Relaxed structures from a DFT study of one C atom on free-standing graphene with a divacancy whose 4 rim atoms are replaced by N

They can include metastable forms, forms that only their symmetry keeps from distorting, and reference structures, such as a clean host or a free molecule. Many lattices were held, and may come from another functional. Learned potentials proposed many of the starting structures, and made any amorphous part.

A sheet (67 C and 4 N atoms), relaxed in r2SCAN+rVV10:
71
Lattice="14.7365 0 0 -7.3683 12.7622 0 0 0 14" pbc="T T F"
N 1.892 0.44 6.551
C 1.874 1.77 6.558
N -0.567 1.86 6.551
C 0.594 2.509 6.558
C 3.087 2.505 6.673
C 0.624 3.927 6.673
C 3.079 3.915 6.692
C 1.848 4.626 6.692
C 4.31 4.603 6.721
C 1.829 6.035 6.721
C 4.292 6.01 6.7
C 3.057 6.723 6.7
C 5.522 6.7 6.704
C 3.038 8.134 6.704
C 5.495 8.103 6.666
C 4.267 8.811 6.666
C 6.718 8.793 6.733
C 4.253 10.216 6.733
C 4.304 0.399 6.811
C 4.32 1.804 6.751
C 5.565 2.493 6.798
C 13.014 2.507 6.763
C -1.809 3.928 6.811
C 5.553 3.9 6.769
C -0.6 4.645 6.751
C 6.785 4.598 6.805
C 6.764 6.011 6.776
C -0.626 6.067 6.798
C 7.988 6.729 6.845
C 0.599 6.761 6.769
C 0.587 8.177 6.805
C 1.821 8.865 6.776
C 6.663 10.172 6.793
C 1.831 10.284 6.845
C 5.475 10.858 6.792
C -4.338 12.525 6.762
C 9.299 0.342 6.945
C 6.788 0.363 6.894
C 11.811 1.71 6.925
C 6.799 1.78 6.869
C 9.294 1.756 6.943
C 10.543 2.437 6.93
C 8.041 2.473 6.901
C 8.023 3.887 6.87
C 10.494 3.88 6.903
C 9.255 4.595 6.893
C 11.688 4.632 6.881
C 9.225 6.024 6.895
C -3.082 6.061 6.894
C -1.86 6.779 6.869
C 10.418 6.78 6.917
C 7.958 8.14 6.859
C -4.356 8.226 6.945
C -1.882 8.202 6.9
C -3.129 8.928 6.943
C -0.647 8.893 6.87
C -0.65 10.314 6.893
C -3.163 10.35 6.93
C -1.889 11.029 6.903
C 0.602 11.002 6.894
C 3.068 10.963 6.859
C -4.427 11.085 6.925
C -1.835 12.44 6.881
C 0.66 12.414 6.918
C 11.846 0.285 7.023
C 9.128 8.951 6.961
C -5.679 10.403 7.022
C 3.185 12.382 6.961
N 7.698 11.03 7.095
N 5.7 12.183 7.095
C 7.12 12.335 7.449

A sheet (67 C and 4 N atoms), relaxed in r2SCAN+rVV10:
71
Lattice="14.7365 0 0 -7.3683 12.7622 0 0 0 14" pbc="T T F"
C -6.726 12.391 6.692
N 1.83 0.298 7.002
C 1.801 1.732 7.042
C 6.768 10.335 7.041
N 8.024 11.028 7.002
C 4.283 1.771 7.118
C 0.554 2.469 7.137
C 3.03 2.45 7.072
C 5.515 2.479 7.139
C 0.615 3.9 7.123
C 3.055 3.885 7.083
C 5.522 3.899 7.12
C 1.839 4.606 7.091
C 4.29 4.6 7.095
C 6.753 4.609 7.142
C 1.841 6.026 7.102
C 4.298 6.026 7.09
C 6.752 6.03 7.12
C 0.614 6.738 7.135
C 3.07 6.735 7.092
C 5.529 6.747 7.095
C 7.979 6.746 7.139
C 3.07 8.154 7.102
C 5.531 8.173 7.083
C 7.976 8.167 7.118
C 1.839 8.861 7.135
C 4.298 8.866 7.091
C 6.761 8.912 7.072
C 4.297 10.279 7.123
C 5.507 11.047 7.136
C 9.21 0.35 7.226
C 4.283 0.355 7.173
C 6.747 0.352 7.203
C 6.752 1.77 7.186
C 9.226 1.767 7.244
C 7.991 2.478 7.208
C -1.834 3.909 7.221
C 7.983 3.899 7.187
C 10.451 3.888 7.244
C -0.61 4.614 7.172
C 9.217 4.602 7.208
C 11.67 4.61 7.226
C -3.072 6.031 7.209
C -0.613 6.033 7.167
C 9.211 6.029 7.186
C -1.844 6.739 7.195
C 10.436 6.742 7.203
C -4.302 8.164 7.203
C -1.845 8.157 7.198
C 0.612 8.154 7.15
C -3.075 8.869 7.207
C -0.617 8.864 7.184
C 9.202 8.875 7.173
C -5.532 10.287 7.156
C -3.077 10.284 7.2
C -0.619 10.28 7.198
C 1.836 10.276 7.167
C -4.312 10.997 7.173
C -1.851 10.99 7.207
C 0.609 10.988 7.195
C 3.066 10.983 7.172
C -4.307 12.408 7.157
C -1.853 12.405 7.204
C 0.609 12.406 7.209
C 3.065 12.395 7.22
C 11.697 0.296 7.278
C 11.716 1.743 7.308
N -0.607 1.836 7.268
C 10.481 2.456 7.274
C 12.96 2.483 7.278
N 5.474 12.369 7.267
